r²SCAN gives Ta2S3 [P6322] a binding energy per atom relative to free atoms (SOC included) of 5.97 eV atom⁻¹.
r²SCAN predicts that Hf3TiO8 [P-1] has a binding energy per atom relative to free atoms (SOC included) of 7.44 eV atom⁻¹.
r²SCAN predicts that LaTaON2 (lanthanum tantalum oxynitride) [Fmmm] has a binding energy per atom relative to free atoms (SOC included) of 6.96 eV atom⁻¹.
r²SCAN gives M-yttrium orthotantalate a binding energy per atom relative to free atoms (SOC included) of 7.38 eV atom⁻¹.
r2SCAN+rVV10 predicts that TaPNCl7 [P21/c] has a binding energy per atom relative to free atoms (SOC included) of 3.78 eV atom⁻¹.
r²SCAN predicts that LaTa3O9 [Pnma] has a binding energy per atom relative to free atoms (SOC included) of 7.30 eV atom⁻¹.
r²SCAN gives Hf3O3N2 [Cm] a binding energy per atom relative to free atoms (SOC included) of 7.48 eV atom⁻¹.
r2SCAN+rVV10 gives HfS2Cl2 [C2/m] a binding energy per atom relative to free atoms (SOC included) of 4.63 eV atom⁻¹.
r2SCAN+rVV10 gives TaRhS4 [Pmn21] a binding energy per atom relative to free atoms (SOC included) of 5.23 eV atom⁻¹.
r²SCAN gives δ-tungstia a binding energy per atom relative to free atoms (SOC included) of 6.33 eV atom⁻¹. When it is measured, the cohesive energy is 6.3084 eV per atom (triclinic, 0 K).
r²SCAN gives wolframite-type scandium orthotantalate a binding energy per atom relative to free atoms (SOC included) of 7.29 eV atom⁻¹.
r²SCAN gives Lu6IrO12 [R-3] a binding energy per atom relative to free atoms (SOC included) of 6.68 eV atom⁻¹.
r²SCAN predicts that IrTaO4 [I41md] has a binding energy per atom relative to free atoms (SOC included) of 6.28 eV atom⁻¹.
r²SCAN predicts that La3WO6(BO3) [P63] has a binding energy per atom relative to free atoms (SOC included) of 6.95 eV atom⁻¹.
r²SCAN predicts that Ca6TaO8 [Fm-3m] has a binding energy per atom relative to free atoms (SOC included) of 6.00 eV atom⁻¹.
r2SCAN+rVV10 predicts that PtS2Cl2 [C2/m] has a binding energy per atom relative to free atoms (SOC included) of 3.37 eV atom⁻¹.
r²SCAN gives Y3TaO7 [Cmcm] a binding energy per atom relative to free atoms (SOC included) of 7.32 eV atom⁻¹.